Computed values

We ran DFT (LDA) on MgSnSiO5 in No. 38 (remark: doubtful: it includes the strain energy of another functional's geometry) and found that its heat of formation is -2.58 eV per atom.
When Ti3Nb3Al2C4 in No. 164 is calculated with DFT-PBE, the heat of formation is -0.72 eV per atom.
When TiPtSi in No. 62 is calculated with PET-OMat-S (machine-learned potential), the heat of formation is -1.00 eV per atom.
We ran MACE-MPA-0+D3(BJ) (machine-learned potential) on ordered InSe0.5S0.5 in No. 156 and found that its heat of formation is -0.55 eV per atom.
We ran optB88-vdW on Ni2Al5 in No. 194 (remark: doubtful: it includes the strain energy of another functional's geometry) and found that its heat of formation is -0.40 eV per atom.
We ran LAK on Ge5Si in No. 44 (remark: doubtful: it includes the strain energy of another functional's geometry) and found that its heat of formation is 0.03 eV per atom.
We ran PET-OMAD-S (machine-learned potential) on Hf2TiN3 in No. 12 and found that its heat of formation is -1.93 eV per atom.
We ran DFT (LDA) on YScGa4N6 in Cm (remark: doubtful: it includes the strain energy of another functional's geometry) and found that its heat of formation is -1.15 eV per atom.
We ran WC on Ga2AlN2P in No. 8 (remark: doubtful: it includes the strain energy of another functional's geometry) and found that its heat of formation is -0.61 eV per atom.
We ran SevenNet-l3i5 (machine-learned potential) on ordered Mg0.25Cd0.25Zn0.5O in No. 156 and found that its heat of formation is -1.60 eV per atom.
We ran MACE-MPA-0 (machine-learned potential) on CrFeB8 in No. 10 and found that its heat of formation is -0.25 eV per atom.
We ran MS2 on ordered Ge0.5Si0.5O2 in No. 65 (remark: doubtful: it includes the strain energy of another functional's geometry) and found that its heat of formation is -2.32 eV per atom.